Relaxed structures from a DFT study of ZnCl adsorbed on Ru(0001) precovered with 15.7 Zn per nm²

They can include metastable forms and reference structures, such as a clean host or a free molecule. Learned potentials proposed many of the starting structures, and made any amorphous part.

A slab (ClRu64Zn17), relaxed in rev-vdW-DF2 with the first 32 atoms held:
82
Lattice="10.8425 0 0 -5.4212 9.3898 0 0 0 25" pbc="T T F"
Ru 0 1.565 6
Ru 2.711 1.565 6
Ru 5.421 1.565 6
Ru 8.132 1.565 6
Ru -1.355 3.912 6
Ru 1.355 3.912 6
Ru 4.066 3.912 6
Ru 6.777 3.912 6
Ru -2.711 6.26 6
Ru 0 6.26 6
Ru 2.711 6.26 6
Ru 5.421 6.26 6
Ru -4.066 8.607 6
Ru -1.355 8.607 6
Ru 1.355 8.607 6
Ru 4.066 8.607 6
Ru 1.355 0.783 8.138
Ru 4.066 0.783 8.138
Ru 6.777 0.783 8.138
Ru 9.487 0.783 8.138
Ru 0 3.13 8.138
Ru 2.711 3.13 8.138
Ru 5.421 3.13 8.138
Ru 8.132 3.13 8.138
Ru -1.355 5.477 8.138
Ru 1.355 5.477 8.138
Ru 4.066 5.477 8.138
Ru 6.777 5.477 8.138
Ru -2.711 7.825 8.138
Ru 0 7.825 8.138
Ru 2.711 7.825 8.138
Ru 5.421 7.825 8.138
Ru 0.009 1.56 10.257
Ru 2.718 1.559 10.258
Ru 5.43 1.558 10.258
Ru 8.139 1.56 10.256
Ru -1.347 3.909 10.256
Ru 1.363 3.908 10.258
Ru 4.074 3.907 10.253
Ru 6.784 3.908 10.257
Ru -2.701 6.256 10.258
Ru 0.007 6.255 10.259
Ru 2.717 6.256 10.253
Ru 5.43 6.256 10.253
Ru -4.057 8.604 10.258
Ru -1.347 8.603 10.263
Ru 1.363 8.604 10.259
Ru 4.073 8.603 10.258
Ru 4.073 5.474 12.338
Ru 1.361 0.779 12.355
Ru 4.072 0.779 12.356
Ru 6.784 0.78 12.354
Ru 9.493 0.781 12.352
Ru 0.004 3.126 12.352
Ru 2.72 3.131 12.359
Ru 5.424 3.131 12.358
Ru 8.139 3.126 12.352
Ru -1.349 5.472 12.354
Ru 1.368 5.475 12.359
Ru 6.777 5.475 12.358
Ru -2.705 7.821 12.356
Ru 0.007 7.821 12.356
Ru 2.719 7.815 12.359
Ru 5.425 7.816 12.359
Zn 1.347 3.904 14.548
Zn 4.072 3.869 14.542
Zn 6.792 3.903 14.548
Zn 2.679 6.278 14.542
Zn 5.461 6.277 14.542
Zn 4.069 8.619 14.548
Zn 0.003 1.563 14.551
Zn 2.709 1.552 14.552
Zn 5.431 1.552 14.551
Zn 8.137 1.564 14.551
Zn -1.352 3.908 14.551
Zn -2.695 6.258 14.551
Zn -0.009 6.259 14.55
Zn -4.055 8.615 14.552
Zn -1.352 8.605 14.551
Zn 1.352 8.616 14.55
Zn 4.071 5.474 16.577
Cl 4.067 5.475 18.699

A slab (ClRu64Zn17), relaxed in rev-vdW-DF2 with the first 32 atoms held:
82
Lattice="10.8425 0 0 -5.4212 9.3898 0 0 0 25" pbc="T T F"
Ru 0 1.565 6
Ru 2.711 1.565 6
Ru 5.421 1.565 6
Ru 8.132 1.565 6
Ru -1.355 3.912 6
Ru 1.355 3.912 6
Ru 4.066 3.912 6
Ru 6.777 3.912 6
Ru -2.711 6.26 6
Ru 0 6.26 6
Ru 2.711 6.26 6
Ru 5.421 6.26 6
Ru -4.066 8.607 6
Ru -1.355 8.607 6
Ru 1.355 8.607 6
Ru 4.066 8.607 6
Ru 1.355 0.783 8.138
Ru 4.066 0.783 8.138
Ru 6.777 0.783 8.138
Ru 9.487 0.783 8.138
Ru 0 3.13 8.138
Ru 2.711 3.13 8.138
Ru 5.421 3.13 8.138
Ru 8.132 3.13 8.138
Ru -1.355 5.477 8.138
Ru 1.355 5.477 8.138
Ru 4.066 5.477 8.138
Ru 6.777 5.477 8.138
Ru -2.711 7.825 8.138
Ru 0 7.825 8.138
Ru 2.711 7.825 8.138
Ru 5.421 7.825 8.138
Ru 0.012 1.562 10.252
Ru 2.719 1.558 10.262
Ru 5.426 1.562 10.252
Ru 8.139 1.561 10.257
Ru -1.347 3.907 10.258
Ru 1.362 3.908 10.262
Ru 4.076 3.908 10.262
Ru 6.785 3.907 10.258
Ru -2.703 6.255 10.256
Ru 0.009 6.256 10.258
Ru 2.719 6.251 10.252
Ru 5.428 6.256 10.257
Ru -4.059 8.603 10.257
Ru -1.347 8.603 10.258
Ru 1.363 8.603 10.257
Ru 4.074 8.603 10.257
Ru 1.361 0.779 12.354
Ru 4.073 0.779 12.355
Ru 6.787 0.776 12.353
Ru 9.489 0.776 12.353
Ru 0.007 3.126 12.355
Ru 2.717 3.126 12.356
Ru 5.428 3.125 12.355
Ru 8.138 3.123 12.357
Ru -1.35 5.474 12.353
Ru 1.362 5.473 12.355
Ru 4.072 5.474 12.354
Ru 6.783 5.475 12.352
Ru -2.705 7.82 12.352
Ru 0.01 7.823 12.358
Ru 2.717 7.827 12.353
Ru 5.426 7.822 12.357
Zn 0.02 1.57 14.543
Zn 5.409 1.572 14.542
Zn 8.135 1.589 14.544
Zn 2.716 6.24 14.542
Zn -2.706 6.258 14.549
Zn 1.337 8.592 14.545
Zn 4.096 8.59 14.543
Zn 2.714 1.563 14.552
Zn -1.347 3.92 14.551
Zn 1.36 3.91 14.554
Zn 4.069 3.911 14.552
Zn 6.776 3.92 14.55
Zn -0.002 6.249 14.551
Zn 5.432 6.249 14.55
Zn -4.051 8.604 14.55
Zn -1.362 8.604 14.55
Zn 2.72 9.387 16.582
Cl 2.743 9.38 18.706

A slab (ClRu64Zn17), relaxed in rev-vdW-DF2 with the first 32 atoms held:
82
Lattice="10.8425 0 0 -5.4212 9.3898 0 0 0 25" pbc="T T F"
Ru 0 1.565 6
Ru 2.711 1.565 6
Ru 5.421 1.565 6
Ru 8.132 1.565 6
Ru -1.355 3.912 6
Ru 1.355 3.912 6
Ru 4.066 3.912 6
Ru 6.777 3.912 6
Ru -2.711 6.26 6
Ru 0 6.26 6
Ru 2.711 6.26 6
Ru 5.421 6.26 6
Ru -4.066 8.607 6
Ru -1.355 8.607 6
Ru 1.355 8.607 6
Ru 4.066 8.607 6
Ru 1.355 0.783 8.138
Ru 4.066 0.783 8.138
Ru 6.777 0.783 8.138
Ru 9.487 0.783 8.138
Ru 0 3.13 8.138
Ru 2.711 3.13 8.138
Ru 5.421 3.13 8.138
Ru 8.132 3.13 8.138
Ru -1.355 5.477 8.138
Ru 1.355 5.477 8.138
Ru 4.066 5.477 8.138
Ru 6.777 5.477 8.138
Ru -2.711 7.825 8.138
Ru 0 7.825 8.138
Ru 2.711 7.825 8.138
Ru 5.421 7.825 8.138
Ru 0.008 1.56 10.258
Ru 2.717 1.561 10.262
Ru 5.431 1.561 10.262
Ru 8.14 1.56 10.258
Ru -1.347 3.908 10.256
Ru 1.364 3.908 10.258
Ru 4.074 3.904 10.251
Ru 6.784 3.909 10.257
Ru -2.704 6.256 10.257
Ru 0.009 6.255 10.258
Ru 2.718 6.256 10.257
Ru 5.429 6.255 10.257
Ru -4.054 8.605 10.251
Ru -1.347 8.601 10.262
Ru 1.36 8.605 10.252
Ru 4.073 8.603 10.257
Ru 1.362 0.779 12.355
Ru 4.072 0.779 12.356
Ru 6.783 0.778 12.355
Ru 9.493 0.776 12.357
Ru 0.005 3.127 12.353
Ru 2.717 3.126 12.355
Ru 5.427 3.127 12.355
Ru 8.139 3.128 12.352
Ru -1.35 5.473 12.352
Ru 1.365 5.476 12.358
Ru 4.072 5.479 12.353
Ru 6.78 5.475 12.357
Ru -2.705 7.821 12.354
Ru 0.007 7.821 12.355
Ru 2.721 7.819 12.353
Ru 5.423 7.818 12.353
Zn -1.352 3.911 14.549
Zn 4.071 3.893 14.543
Zn 2.692 6.245 14.545
Zn 5.449 6.244 14.545
Zn -4.046 8.613 14.542
Zn 1.343 8.615 14.542
Zn 4.069 8.633 14.543
Zn 0.008 1.573 14.551
Zn 2.715 1.563 14.554
Zn 5.424 1.563 14.552
Zn 8.131 1.573 14.55
Zn 1.353 3.902 14.551
Zn 6.786 3.902 14.55
Zn -2.696 6.257 14.55
Zn -0.007 6.257 14.55
Zn -1.352 8.606 14.552
Zn 4.071 7.045 16.584
Cl 4.071 7.06 18.708

A slab (ClRu64Zn17), relaxed in rev-vdW-DF2 with the first 32 atoms held:
82
Lattice="10.8425 0 0 -5.4212 9.3898 0 0 0 25" pbc="T T F"
Ru 0 1.565 6
Ru 2.711 1.565 6
Ru 5.421 1.565 6
Ru 8.132 1.565 6
Ru -1.355 3.912 6
Ru 1.355 3.912 6
Ru 4.066 3.912 6
Ru 6.777 3.912 6
Ru -2.711 6.26 6
Ru 0 6.26 6
Ru 2.711 6.26 6
Ru 5.421 6.26 6
Ru -4.066 8.607 6
Ru -1.355 8.607 6
Ru 1.355 8.607 6
Ru 4.066 8.607 6
Ru 1.355 0.783 8.138
Ru 4.066 0.783 8.138
Ru 6.777 0.783 8.138
Ru 9.487 0.783 8.138
Ru 0 3.13 8.138
Ru 2.711 3.13 8.138
Ru 5.421 3.13 8.138
Ru 8.132 3.13 8.138
Ru -1.355 5.477 8.138
Ru 1.355 5.477 8.138
Ru 4.066 5.477 8.138
Ru 6.777 5.477 8.138
Ru -2.711 7.825 8.138
Ru 0 7.825 8.138
Ru 2.711 7.825 8.138
Ru 5.421 7.825 8.138
Ru 0.009 1.561 10.258
Ru 2.719 1.556 10.251
Ru 5.428 1.561 10.257
Ru 8.14 1.561 10.256
Ru -1.347 3.908 10.258
Ru 1.363 3.908 10.257
Ru 4.074 3.908 10.257
Ru 6.784 3.908 10.257
Ru -2.702 6.254 10.262
Ru 0.004 6.258 10.252
Ru 2.718 6.256 10.257
Ru 5.433 6.258 10.251
Ru -4.059 8.604 10.262
Ru -1.345 8.603 10.262
Ru 1.364 8.602 10.258
Ru 4.074 8.602 10.258
Ru 1.362 0.779 12.355
Ru 4.072 0.78 12.354
Ru 6.783 0.78 12.352
Ru 9.493 0.78 12.353
Ru 0.01 3.129 12.357
Ru 2.717 3.132 12.353
Ru 5.425 3.128 12.357
Ru 8.138 3.126 12.352
Ru -1.348 5.474 12.355
Ru 1.366 5.471 12.353
Ru 4.068 5.471 12.353
Ru 6.782 5.474 12.354
Ru -2.704 7.821 12.356
Ru 0.007 7.821 12.355
Ru 2.717 7.818 12.357
Ru 5.428 7.821 12.355
Zn 2.716 1.546 14.542
Zn 8.136 1.563 14.549
Zn 1.336 3.898 14.544
Zn 4.094 3.897 14.545
Zn -0.012 6.267 14.542
Zn 2.714 6.285 14.544
Zn 5.442 6.266 14.542
Zn -0.002 1.554 14.551
Zn 5.431 1.554 14.55
Zn -1.362 3.909 14.55
Zn 6.791 3.909 14.55
Zn -2.707 6.258 14.552
Zn -4.061 8.605 14.554
Zn -1.352 8.606 14.552
Zn 1.355 8.616 14.55
Zn 4.075 8.615 14.551
Zn 2.716 4.694 16.584
Cl 2.709 4.695 18.707
